According to r2SCAN, an As vacancy with added O near the interface of Al2O3 on As-terminated GaAs(001) (0.7 Å into the GaAs from interface 1, the upper As-terminated (001) face of GaAs against Al2O3) (remark: one site in one model; a metastable level in HSE06; the glass itself may hold the carrier; the same calculation in HSE06 missed its lab check) has a thermodynamic charge-state transition energy (+1/0) from the valence band top of GaAs of 0.53 eV and a thermodynamic charge-state transition energy (0/-1) from the valence band top of GaAs of 0.11 eV. At the HSE06 level, the oxygen vacancy near the interface between HfO2 and Ga-terminated GaAs(001) (0.4 Å into the amorphous HfO2 from interface 2, the lower cation-terminated (001) face of GaAs against HfO2, at a site bonded to 2 Ga + 1 Hf) (remark: one site in one model; a lower structure may be missing; this method missed its lab check) shows a thermodynamic charge-state transition energy (+2/0) from the valence band top of GaAs of 0.08 eV, a thermodynamic transition level (+2/0), energy below the conduction band edge of GaAs of 1.17 eV, an ε(+2/0) − E_VBM, a-HfO2 of 2.27 eV and a trap depth below the conduction band of amorphous HfO2, +2/0 transition of 3.28 eV.